{"formula": "Mg2CuIn8", "sg": "P4/mmm", "xc": "DFT-r2SCAN", "B0 [GPa]": 49}